DFT results

amorphous SiO2 with 4.1 OH per nm², band of the symmetric Si-O stretch of O bonded to C and Si (mixed with the symmetric Si-O stretch of O bonded to two Si; motion of the slab's own bonds; one mode per cell) at the reacting site after the step O-H* + Si(nPr)(OMe)3 → O-Si(OMe)3* + C3H8, 1.5 nm² cell
functional: r²SCAN+rVV10
remark: not checked against measurements; one small patch, and a learned potential made the glass; the product may have lower forms; less sure, as it couples to atoms that were held
IR intensity per cell with the field normal to the surface: 0.7 km/mol